Formula	Symmetry	Theory	Result
BiPbKCl6	P-31c	r²SCAN+rVV10	hole mass (in the ab plane) 2.9 m_e; hole mass (along c) 1.9 m_e
WBa2F8	C2/m	r²SCAN+U	hole mass (at 2° from c) 7.2 m_e
lead vanadate fluorapatite (V3Pb5O12F)	-	r2SCAN	hole mass (in the ab plane) 24 m_e; hole mass (along c) 1.9 m_e
Ca3Si2As4	P21/c	r2SCAN	hole mass (along b) 0.57 m_e; hole mass (at 23° from the normal to the bc plane) 0.57 m_e; hole mass (at 23° from c) 1.2 m_e
CsLiHfS3	Cmcm	r2SCAN	hole mass (along a) 0.31 m_e; hole mass (along c) 0.73 m_e; hole mass (along b) 12 m_e
KSrAsO4	P212121	r2SCAN	hole mass (along a) 7.8 m_e; hole mass (along c) 11 m_e; hole mass (along b) 12 m_e
Hf(H2PO4)(PO4)·2H2O	P21	r²SCAN+rVV10	hole mass (along b) 2.5 m_e; hole mass (along a) 19 m_e
InCoTlF6	C2/m	r²SCAN+U	hole mass (along b) 4.4 m_e; hole mass (along a) 38 m_e